First-principles data

[r²SCAN] Ba5Al5Pb (space group P-6m2, no. 187): shear modulus = 20.3 GPa, Young modulus = 50.1 GPa, Poisson's ratio = 0.23, volumetric mass density = 4.74 g/cm³, modulus of hydrostatic compression = 31.4 GPa, A^U = 0.04
[r²SCAN] MnNi2Ga3 (space group P4/mmm, no. 123): shear modulus = 56.4 GPa, Young modulus = 149 GPa, Poisson's ratio = 0.32, volumetric mass density = 8.36 g/cm³, modulus of hydrostatic compression = 137 GPa, A^U = 1.9